Computed values

Calculations on monoclinic BeSc$_{2}$Si (P2$_{1}$/m) with r2SCAN yield a bulk modulus K of 90 GPa.
With r2SCAN, we obtain for SrP2 (Pna21) a magnetization M of 0.00 Bohr magnetons per atom.
Calculations on rhombohedral Ti$_{3}$ScN$_{4}$ (R$\bar{3}$m) with r2SCAN yield a density ρ of 5.14 g/cc, a decomposition energy ΔE$_{d}$ (compound minus competing phases) of 3 meV/atom, an E$_{coh}$ of 6.66 eV atom⁻¹ and a total DOS at the Fermi energy of 0.34 per eV per atom.
Calculations on GdY3V4O16 (C222) with HSE06 yield a calculated energy band gap of 4.48 eV.
With r2SCAN, we obtain for a (102)-oriented orthorhombic ZnSrO$_{2}$ surface (Pnma) an E$_{surf}$ of 1.17 J m⁻².
Calculations on D019 SnFe$_{3}$ (P6$_{3}$/mmc) with r2SCAN yield a bulk modulus K of 116 GPa.
With r2SCAN+U, we obtain for monoclinic FeCaAs$_{2}$O$_{7}$ (P2$_{1}$/c) a cell volume per atom of 13.5 Å³ per atom.
Calculations on theta-TaN (P$\bar{6}$m2) with PBEsol+DMFT at 600 K, paramagnetic yield an equal-time local moment from DMFT of 1.535 μ_B, a local magnetic moment at long times in dynamical mean-field theory of 0.04 μ_B and a paramagnetic DMFT band gap of 0.0 eV. In experiments on TaN (ε, hexagonal B35), the band gap is 0 eV (a metal, no gap).
Calculations on tetragonal P$_{4}$O$_{6}$S$_{4}$ (I$\bar{4}$c2) with DD-r2SCANH yield a lowest direct band-to-band transition energy minus band gap in DD-r2SCANH of 0.00 eV.
With r2SCAN, we obtain for monoclinic SnPr$_{2}$Si$_{2}$S$_{8}$ (Cc) a modulus of elasticity in shear of 15 GPa and an E of 40 GPa.
With r2SCAN, we obtain for a (100)-oriented tetragonal AlInCu$_{2}$S$_{4}$ surface (I$\bar{4}$) an E$_{surf}$ of 1.08 J m⁻².
With HSE06, we obtain for hexagonal K$_{3}$Sb a calculated energy band gap of 0.94 eV. In the lab, it shows a band gap of 1.1 eV (hexagonal, Na3As type, n-type).